Computed values

crystal & system & theory & remark & Bader atomic charge Q of the attacked tungsten centre [e] & Bader charge of the leaving oxygen [e] \\
\hline
amorphous WO3 & reaction W-O + H2O → W-OH + H-O of one molecule with one W-O bond, at one 1.76 Å bond picked for a low transition state, with the attacked W bonded to 5 O, and the leaving O to 2 W at an angle of 126° to the bond, before the molecule comes & r²SCAN+rVV10 & a learned potential made the glass; its cells are open ones, with large voids & 2.94 & -1.01 \\